First-principles data

SmO [P63/mmc], at 12 GPa; DFT (r2SCAN); N(E) within ~0.2 eV of E_F 0.716 states/eV per atom; average Fermi velocity 1.094 10⁵ m/s; spin polarization near E_F 88.16 %; largest local spin magnetic moment μ_spin 5.356 μB
Cd4SeS3 [Pm-3m]; DFT (PBEsol) (remark: doubtful); N(E) within ~0.2 eV of E_F 0.087 states/eV per atom
Hf2TiC3 [I4/mmm]; DFT (r2SCAN); N(E) within ~0.2 eV of E_F 0.121 states/eV per atom
TiTaC2 [R-3m]; DFT (PBE); N(E) within ~0.2 eV of E_F 0.300 states/eV per atom
ZrTiSi4 [F222], +2.25% shear strain between [010] and [100]; DFT (r2SCAN); N(E) within ~0.2 eV of E_F 0.339 states/eV per atom
Ni2Zn2SbAs [P4mm], -1% uniaxial strain along [001]; optB88-vdW; N(E) within ~0.2 eV of E_F 0.440 states/eV per atom
WPtSe4 [P3m1]; vdW-DF-C09; N(E) within ~0.2 eV of E_F 0.196 states/eV per atom
Ge2SiC [Cm]; optB86b-vdW; N(E) within ~0.2 eV of E_F 0.053 states/eV per atom
SnPb [Fm-3m], on the lattice of SnSb; DFT (PBE); N(E) within ~0.2 eV of E_F 0.575 states/eV per atom; modulus of rigidity (Hill average) 10.85 GPa; isotropic Young's modulus in the Voigt–Reuss–Hill (VRH) scheme 30.45 GPa; elastic stiffness coefficient c11 118.7 GPa; elastic stiffness coefficient c12 19.76 GPa; elastic stiffness coefficient c44 0.84 GPa
TiGe [P-3m1]; DFT-LDA; N(E) within ~0.2 eV of E_F 0.986 states/eV per atom
NbSe2 [R-3m], on the lattice of NbS2; PBE+D3(BJ); N(E) within ~0.2 eV of E_F 0.558 states/eV per atom; average Fermi velocity 5.269 10⁵ m/s
Ru2CoNi [Pmm2]; DFT (PBEsol); N(E) within ~0.2 eV of E_F 1.246 states/eV per atom; average Fermi velocity 2.709 10⁵ m/s; spin polarization near E_F -9.37 %; largest local spin magnetic moment μ_spin 1.260 μB; direction-averaged Drude plasma frequency 5.256 eV; direction-averaged ρλ 6.281 10⁻¹⁶ Ω m²
WMo2 [P-3m1], +1.5% uniaxial strain along [0001]; DFT (PBE); N(E) within ~0.2 eV of E_F 0.573 states/eV per atom; average Fermi velocity 7.275 10⁵ m/s; E_strain 3.130 meV/atom; σ_uniaxial (tensile > 0) 4.267 GPa
Ru3Ir [Imm2], +1.6% biaxial strain in the (100) plane; DFT (PBEsol); N(E) within ~0.2 eV of E_F 0.826 states/eV per atom; average Fermi velocity 5.825 10⁵ m/s; E_strain 15.68 meV/atom; mean in-plane normal stress in the tension-positive convention 11.38 GPa
zirconium(IV) telluride (ZrTe2) [P-3m1], +1.5% biaxial strain in the (0001) plane, other dimensions held; DFT-LDA; N(E) within ~0.2 eV of E_F 0.323 states/eV per atom; average Fermi velocity 5.153 10⁵ m/s; E_strain 3.694 meV/atom; mean in-plane normal stress in the tension-positive convention 1.444 GPa
HfTi3Si2Ge2 [Pm]; DFT (PBEsol); N(E) within ~0.2 eV of E_F 0.285 states/eV per atom